First-principles data

According to ωB97M-V//r²SCAN+rVV10, the reaction Mo(cht)(CO)2* + H2 → Mo(cht)(CO)2(H2) (which leaves the surface) on amorphous HfO2 at an OH density of 6.7 per nm² with adsorbed Mo(cht)(CO)2*, formed by loss of CO from Mo(cht)(CO)3 (lateral cell area: 1.19 nm²) (remark: not checked against measurements; a higher saddle may lie on the way; one patch of a glass that a learned potential made; the precursor's own reaction is doubtful; the reference surface relaxed to a lower form; the surface rearranged as it relaxed) has an activation barrier relative to the adsorbed state of 0.75 eV and a transition-state level, with the zero of energy at the separated reactants of 0.63 eV.